Computed values

Task: estimate the DD-RSH-CAM result for GaAlN2 (P4/nmm) (at 4 GPa).
Answer: calculated smallest direct gap 4.341 eV

Task: estimate the DD-r2SCANH result for CuInSiSe4 (I-4) (on the lattice of CuGaSiSe4).
Answer: calculated smallest direct gap 2.452 eV